Calculated properties

Within r²SCAN+rVV10//rev-vdW-DF2, atomic nitrogen adsorbed as a layer on Rh(100) (periodic surface cell of 1.16 square nanometres) (remark: the surface itself rearranges; at best metastable in rev-vdW-DF2; may be far too high, as forms that rebuild the surface were set aside) is found to have an E$_{f}$ per adsorbate at 15.5 nm⁻² (average, referenced to N$_{2}$(g)) of 0.41 eV.

Within RPBE//rev-vdW-DF2, the (110) facet of RuAl, Al/Ru-terminated, with adsorbed CN (periodic surface cell of 1.01 square nanometres) (remark: not checked against measurements) is found to have an average formation energy per adsorbate at a coverage of 10.9 nm⁻², relative to gas-phase CH$_{4}$, NH$_{3}$ and H$_{2}$ of 3.17 eV and an average formation energy per adsorbate at a coverage of 11.8 nm⁻², relative to gas-phase CH$_{4}$, NH$_{3}$ and H$_{2}$ of 3.37 eV.

θ-CuAl$_{2}$(101) (Al/Cu termination) with a CN adlayer (periodic surface cell of 1.41 square nanometres) was studied in r²SCAN+rVV10//rev-vdW-DF2 (remark: not checked against measurements; the surface itself rearranges; lies above a mixture of thinner and denser layers in rev-vdW-DF2), where its average formation energy per adsorbate at a coverage of 2.8 nm⁻², relative to gas-phase CH$_{4}$, NH$_{3}$ and H$_{2}$ equals 2.52 eV.

Within optB88-vdW//rev-vdW-DF2, an adlayer of N(CH3)2 on Al-terminated D023-ZrAl3(110) (1.47 nm² cell) (remark: not checked against measurements) is found to have an average formation energy per adsorbate at a coverage of 4.8 nm⁻², relative to gas-phase CH$_{4}$, NH$_{3}$ and H$_{2}$ of 0.79 eV, an average formation energy per adsorbate at a coverage of 5.4 nm⁻², relative to gas-phase CH$_{4}$, NH$_{3}$ and H$_{2}$ of 0.98 eV and an average formation energy per adsorbate at a coverage of 6.1 nm⁻², relative to gas-phase CH$_{4}$, NH$_{3}$ and H$_{2}$ of 1.27 eV.

Within r²SCAN+rVV10//rev-vdW-DF2, CH-covered Al-terminated NiAl(100) (periodic surface cell of 1.0 square nanometres) (remark: not checked against measurements) is found to have an integral formation energy per adsorbate at 1.0 nm⁻², CH$_{4}$(g)/H$_{2}$(g) references of 0.72 eV, an integral formation energy per adsorbate at 4.0 nm⁻², CH$_{4}$(g)/H$_{2}$(g) references of 1.06 eV, an integral formation energy per adsorbate at 8.0 nm⁻², CH$_{4}$(g)/H$_{2}$(g) references of 1.18 eV, an integral formation energy per adsorbate at 9.0 nm⁻², CH$_{4}$(g)/H$_{2}$(g) references of 1.23 eV, an integral formation energy per adsorbate at 10.0 nm⁻², CH$_{4}$(g)/H$_{2}$(g) references of 1.44 eV and an integral formation energy per adsorbate at 12.1 nm⁻², CH$_{4}$(g)/H$_{2}$(g) references of 1.79 eV.

Within RPBE//rev-vdW-DF2, an adlayer of CH3O on Al-terminated Ni2Al3(10-11) (1.21 nm² cell) (remark: not checked against measurements; the surface itself rearranges; at best metastable in rev-vdW-DF2; may be far too high, as forms that rebuild the surface were set aside) is found to have an average formation energy per adsorbate at a coverage of 13.2 nm⁻², relative to gas-phase CH$_{4}$, H$_{2}$O and H$_{2}$ of 1.56 eV.

the iridium (100) surface with adsorbed SiF (periodic surface cell of 1.19 square nanometres) was studied in optB88-vdW//rev-vdW-DF2 (remark: at best metastable in rev-vdW-DF2; a forced packing, past saturation), where its average formation energy per adsorbate at a coverage of 14.3 nm⁻², relative to gas-phase HF, SiH$_{4}$ and H$_{2}$ equals -2.43 eV.